Simulation summary

Compound, Symmetry, Case, Method, Remark, Volume [Å³ per atom]
tetragonal barium palladium antimonide (BaPd2Sb2), I4/mmm, uniaxial [100] strain of +3.6%, MS-B86bl, -, 25.3
MnAl12, Im-3, at 20 GPa, r²SCAN, -, 13.5
tetragonal zirconium phosphide (Zr3P), I-4, -, PBEsol, -, 19.2
orthorhombic Zr-Rh-Ga compound ZrRhGa, Pnma, -, vdW-DF-cx, -, 16.7
monoclinic C1 Ge1 Si2, Cm, under biaxial strain of -0.75% in the (001) plane, r²SCAN, -, 15.0
tetragonal La-Au-Li compound LaAu2Li2, I4/mmm, under biaxial strain of -1.6% in the (001) plane, PBEsol, -, 20.2
monoclinic Mn-Co-Pt-Ni compound MnCo2Pt5Ni2, P2/m, -, HSE06, doubtful: the cell isn't fully relaxed, 14.2
trigonal Hg3 S1 Se2, P3m1, uniaxial [0001] strain of +2%, r²SCAN, -, 28.7
Sr2RuFeO6, C2/m, +1% uniaxial strain along [100], PBEsol, doubtful, 11.6
orthorhombic La-Pt-Zn compound La4Pt3Zn, Pmm2, -, PET-OMat-S (machine-learned potential), -, 26.1
orthorhombic Hf-Ru compound Hf11Ru, Immm, -, PBEsol, -, 20.8
CaLaFe4Ge4, P4/mmm, -, SevenNet-0 (machine-learned potential), -, 17.5